Calculated properties

When Al$_3$GaN$_4$ (R$\bar{3}$m) (uniaxial strain ∥ [1$\bar{1}$00]: -0.75%) is calculated with PBEsol, the mean atomic volume is 9 Å^3/atom.
We ran r2SCAN+D3(BJ) on GaInTe$_2$ (P3m1) and found that its lowest zone-centre optic mode frequency (negative when imaginary) is 16.35 cm-1.
When Cd$_3$SeTe$_2$ (P$\bar{4}$m2) is calculated with PBEsol, the calculated energy band gap is 0.5 eV.
When GaPd$_2$In (Cmcm) is calculated with HSE06, the formation energy from the elements is -0.7 eV atom⁻¹.
We ran r2SCAN on PbGe$_8$C (R3m) (remark: doubtful) and found that its density of states N(E) averaged over approximately E$_F$ ± 0.2 eV is 0.078 states/eV per atom.
We ran PBEsol on NaO$_8$ (F222) and found that its lattice parameter along the a axis is 7.051 Å, its unit-cell edge length b is 7.081 Å, its unit-cell parameter c is 9.068 Å, its density ρ is 2.215 g/cm³ and its average nearest-neighbor distance is 1.364 Å.
We ran r2SCAN on anti-CdI2-type dititanium oxide (under +4.5% shear between [11$\bar{2}$0] and [1$\bar{1}$00]) and found that its average nearest-neighbor distance is 2.104 Å, its minimum distance from O to its nearest neighbors is 2.104 Å and its longest O–neighbour distance in the first coordination sphere is 2.180 Å.
We ran DD-r2SCANH on SrMg3SnN4 (Cm) and found that its calculated energy band gap is 2.6 eV.